First-principles data

formula  symmetry  method  result
CsNaSnTe2  I-4m2, tetragonal  DFT (r2SCAN)  magnetic moment 0.00 μB per atom
manganese bicarbonate  P21/c, monoclinic  hybrid DFT (HSE06)  band gap by HSE06 5.64 eV